## Cs3Ga2PtSb3 (P-62m, #189)
HSE06+D3 results
heat of formation: -0.4 eV/atom